Q: What does DFT-PBE give for a neutral nitrogen vacancy (next to 3 Sc and 3 Y) in trigonal YScAlN3 (space group #156) (supercell of 24 atoms) (remark: doubtful)?
A: The net spin magnetisation per cell is 0.120 μ_B and the maximum spin magnetic moment on a single atom is 0.007 μ_B.

Q: What does mBJ give for a neutral Si vacancy in willemite-II Si3N4 (space group I-43d) (28-atom cell)?
A: The net spin magnetisation per cell is 4 μ_B and the maximum spin magnetic moment on a single atom is 0.557 μ_B.

Task: estimate the DFT-PBEsol result for a mercury substitutional on aluminum in rhombohedral GaAlO3 (space group #155) (on 1 of 8 sublattice sites).
Answer: net spin magnetisation per cell 1 μ_B and maximum spin magnetic moment on a single atom 0.180 μ_B

Q: What does DFT-PBE give for a neutral Sc vacancy (5-fold site) in Sc4Y2O9 (space group R3) (60-atom cell)?
A: The net spin magnetisation per cell is 1 μ_B and the maximum spin magnetic moment on a single atom is 0.468 μ_B.

Q: What does vdW-DF give for a tin substitutional on gallium in trigonal In5GaP5Sb (space group #156) (on 1 of 4 sublattice sites) (remark: doubtful)?
A: The net spin magnetisation per cell is 0.426 μ_B and the maximum spin magnetic moment on a single atom is 0.090 μ_B.

Task: estimate the DFT-PBEsol result for a neutral N vacancy (next to 2 Ga, 1 Sc and 1 Y) in ScGaYAlN4 (space group Pm) (32-atom cell) (remark: doubtful: the moment doesn't fit the electron count, so bands are partly filled on this k-mesh).
Answer: net spin magnetisation per cell 0.638 μ_B and maximum spin magnetic moment on a single atom 0.034 μ_B

Task: estimate the DFT-PBE result for an antimony substitutional on cadmium in tetragonal CdZnTe2 (space group #115) (on 1 of 8 sublattice sites) (remark: doubtful).
Answer: net spin magnetisation per cell 0.250 μ_B and maximum spin magnetic moment on a single atom 0.068 μ_B

Task: estimate the DFT-r2SCAN result for an antimony substitutional on silicon in Zn2SiO4-II (on 1 of 4 sublattice sites) (remark: doubtful: the moment doesn't fit the electron count, so bands are partly filled on this k-mesh).
Answer: net spin magnetisation per cell 0.521 μ_B and maximum spin magnetic moment on a single atom 0.088 μ_B

Task: estimate the PBEsol+D3(BJ) result for an indium substitutional on cadmium (site 2 of 3) in trigonal Mg3Cd3SeTe5 (space group #156) (In doping level: 11.1%) (remark: doubtful).
Answer: net spin magnetisation per cell 0.332 μ_B and maximum spin magnetic moment on a single atom 0.049 μ_B

Q: What does DFT-PBEsol give for a neutral Zn vacancy in smithsonite (ZnCO3) (space group R-3c) (40-atom cell) (remark: doubtful: the moment doesn't fit the electron count, so bands are partly filled on this k-mesh)?
A: The net spin magnetisation per cell is 1.812 μ_B and the maximum spin magnetic moment on a single atom is 0.095 μ_B.

Task: estimate the PBE+D3 result for a neutral nitrogen vacancy (site 3 of 8) in monoclinic Sn3GeSi2N8 (space group #6) (supercell of 28 atoms) (remark: doubtful: the moment doesn't fit the electron count, so bands are partly filled on this k-mesh).
Answer: net spin magnetisation per cell 0.900 μ_B and maximum spin magnetic moment on a single atom 0.467 μ_B

Q: What does DFT-PBEsol give for N substituting for C (site 4 of 5) in SiC (space group P3m1) (1 in 20) (remark: doubtful)?
A: The net spin magnetisation per cell is 0.109 μ_B and the maximum spin magnetic moment on a single atom is 0.005 μ_B.

Task: estimate the PBE+U result for a neutral vanadium vacancy (5-fold site) in orthorhombic V2O5 (space group #62) (supercell of 28 atoms).
Answer: net spin magnetisation per cell 1 μ_B and maximum spin magnetic moment on a single atom 0.671 μ_B

Task: estimate the DFT-PBE result for a neutral rubidium vacancy in hexagonal perovskite RbNiCl3 (supercell of 30 atoms).
Answer: net spin magnetisation per cell 11 μ_B and maximum spin magnetic moment on a single atom 1.302 μ_B

Task: estimate the r2SCAN+rVV10 result for Ga substituting for Mg (site 2 of 3) in MgSnO2 (space group Pm) (1 in 6) (remark: doubtful).
Answer: net spin magnetisation per cell 0.161 μ_B and maximum spin magnetic moment on a single atom 0.011 μ_B

Q: What does PBE+D3(BJ) give for Sb substituting for Se (next to 3 Hf) in HfZrSe4 (space group P-3m1) (1 in 16) (remark: doubtful)?
A: The net spin magnetisation per cell is 0.446 μ_B and the maximum spin magnetic moment on a single atom is 0.090 μ_B.

Q: What does LDA+U give for P substituting for O (site 2 of 6) in Bi2Ti4O11 (space group C2/m) (9.09% P) (remark: doubtful)?
A: The net spin magnetisation per cell is 0.313 μ_B and the maximum spin magnetic moment on a single atom is 0.167 μ_B.

Q: What does TPSS give for a sulfur substitutional on chlorine in hexagonal CaHCl (space group #194) (on 1 of 8 sublattice sites) (remark: doubtful: the moment doesn't fit the electron count, so bands are partly filled on this k-mesh)?
A: The net spin magnetisation per cell is 0.778 μ_B and the maximum spin magnetic moment on a single atom is 0.215 μ_B.

Task: estimate the LAK result for N substituting for O in rutile HfO2 (space group P42/mnm) (1 in 16).
Answer: net spin magnetisation per cell 1 μ_B and maximum spin magnetic moment on a single atom 0.563 μ_B

Task: estimate the DFT (LDA) result for a cadmium substitutional on lithium in orthorhombic LiSiNO (space group #29) (on 1 of 8 sublattice sites) (remark: doubtful).
Answer: net spin magnetisation per cell 0.003 μ_B and maximum spin magnetic moment on a single atom 0.001 μ_B

Task: estimate the DFT (LDA) result for a neutral nitrogen antisite on the silicon site (site 4 of 4) in monoclinic SnGeSi4N8 (space group #6) (supercell of 28 atoms).
Answer: net spin magnetisation per cell 1 μ_B and maximum spin magnetic moment on a single atom 0.416 μ_B

Q: What does DFT-PBEsol give for a neutral native silicon interstitial in Si (supercell of 32 atoms)?
A: The net spin magnetisation per cell is 0.035 μ_B and the maximum spin magnetic moment on a single atom is 0.002 μ_B.

Q: What does vdW-DF-cx give for a neutral antimony vacancy (site 2 of 4) in monoclinic Sb4SSe3I4 (space group #6) (supercell of 24 atoms) (remark: doubtful)?
A: The net spin magnetisation per cell is 0.469 μ_B and the maximum spin magnetic moment on a single atom is 0.128 μ_B.

Q: What does DFT (LDA) give for a neutral aluminum vacancy in wurtzite AlP (space group #186) (supercell of 36 atoms) (remark: doubtful: the moment doesn't fit the electron count, so bands are partly filled on this k-mesh)?
A: The net spin magnetisation per cell is 1.481 μ_B and the maximum spin magnetic moment on a single atom is 0.544 μ_B.

Q: What does DFT-PBE give for a neutral Bi vacancy in ScBiFe2O6 (space group R3) (40-atom cell)?
A: The net spin magnetisation per cell is 2.998 μ_B and the maximum spin magnetic moment on a single atom is 3.724 μ_B.

Q: What does DFT-PBEsol give for a neutral carbon vacancy (site 2 of 3) in hexagonal SnC (space group #186) (supercell of 36 atoms) (remark: doubtful)?
A: The net spin magnetisation per cell is 0.117 μ_B and the maximum spin magnetic moment on a single atom is 0.010 μ_B.

Task: estimate the TASK result for a gallium substitutional on germanium in ZnGeO3 ilmenite (Ga doping level: 25%).
Answer: net spin magnetisation per cell 1 μ_B and maximum spin magnetic moment on a single atom 0.104 μ_B

Q: What does DFT-PBEsol give for a neutral tantalum vacancy in monoclinic NaGeTaO5 (space group #15) (supercell of 32 atoms)?
A: The net spin magnetisation per cell is 5 μ_B and the maximum spin magnetic moment on a single atom is 0.949 μ_B.

Q: What does LAK give for a nitrogen substitutional on oxygen (4-fold site) in orthorhombic BaPbO3 (N doping level: 8.33%)?
A: The net spin magnetisation per cell is 1.042 μ_B and the maximum spin magnetic moment on a single atom is 0.720 μ_B.

Task: estimate the DFT-r2SCAN result for an oxygen substitutional on bromine in cubic K4Br3Cl (space group #229) (on 1 of 12 sublattice sites).
Answer: net spin magnetisation per cell 1 μ_B and maximum spin magnetic moment on a single atom 0.964 μ_B

Task: estimate the DFT-PBEsol result for a boron substitutional on carbon (site 1 of 5) in trigonal SnSi4C5 (space group #156) (B doping level: 5%) (remark: doubtful).
Answer: net spin magnetisation per cell 0.233 μ_B and maximum spin magnetic moment on a single atom 0.028 μ_B

Task: estimate the BLYP+D3(BJ) result for a thallium substitutional on cadmium in a sheet of CdI2 (on 1 of 12 sublattice sites).
Answer: net spin magnetisation per cell 0.972 μ_B and maximum spin magnetic moment on a single atom 0.194 μ_B